First-principles data

| formula | symmetry | case | theory | result | lab value |
|---|---|---|---|---|---|
| CuInO6Si2 | #146 | - | evGW0@r²SCAN | calculated smallest direct gap 2.736 eV | - |
| ordered HgS0.25Se0.5Te0.25 | #160 | - | r2SCAN | density 7.700 g/cm³; mean distance to the nearest neighbour 2.658 Å; lattice constant a 4.401 Å; lattice constant c 43.19 Å; mean distance from the Hg site to its 4 nearest neighbours 2.700 Å | - |
| CaGa2GePd | #107 | - | PBEsol | energy of formation -0.63 eV per atom | - |
| LaZnAl2Ga | I4mm | - | optB86b-vdW | density of states within about 0.2 eV of the Fermi level 0.325 states/eV per atom | - |
| Nb2Si2Ti | #127 | - | MS-B86bl | density of states within about 0.2 eV of the Fermi level 0.267 states/eV per atom | - |
| O3SZn4 | #121 | under uniaxial strain of +1.6% in the [110] direction | B3LYP | calculated smallest direct gap 2.615 eV | - |
| V2Pt3S4Se6 | P3m1 | +1.5% biaxial strain in the (0001) plane | HSE06+D3(BJ) | net moment 0.14 μB per atom | - |
| GaN | #42 | - | rev-vdW-DF2 | calculated band gap 0.80 eV | GaN (P63mc): band gap = 3.39 eV (bulk) |